Calculated properties

We ran WC on trigonal CoAgCu2 (P3m1) and found that its mean density of states in a window of roughly ±0.4 eV centred on EF is 0.718 states/eV per atom, its spin polarization P close to the Fermi level is -56.48 % and its maximum site-projected spin moment is 1.716 μ_B.